Computed values

| Crystal | Space group | Method | Distance to the next valence band [eV] |
|---|---|---|---|
| K3Na2TiF9 | P-3m1, No. 164 | r2SCAN | 0.00 |
| Ra2PoF8 | Imm2 | r2SCAN | 0.51 |
| La10Bi8O27 | P1, No. 1 | r2SCAN | 0.47 |
| Cs2CePd3F12 | R-3m, No. 166 | r2SCAN | 0.00 |
| HfH2S | R3m, No. 160 | r2SCAN | 2.29 |
| RbCuTeBr6 | C2, No. 5 | r²SCAN+rVV10 | 0.01 |
| RbBiO3 | R-3, No. 148 | r2SCAN | 0.00 |
| BaCu2GeSe4 | I222, No. 23 | r²SCAN+rVV10 | 1.30 |
| GeSi15 | P1 | r2SCAN | 0.00 |
| CaLaAgTe3 | P2_1/m, No. 11 | r²SCAN+rVV10 | 0.01 |
| LiSb3O4I2 | Amm2, No. 38 | r2SCAN | 0.08 |
| C5H8N2O3 | P2_1, No. 4 | r²SCAN+rVV10 | 0.01 |